DFT results

ordered Ba$_{0.5}$Sr$_{0.5}$Si$_2$ (space group P2/m, no. 10), neutral $\mathrm{v_{Si}}$ (site 1 of 2), 24-atom cell by DFT (PBE) -> DOS near E$_F$ (about ±0.4 eV) 0.378 states/eV per atom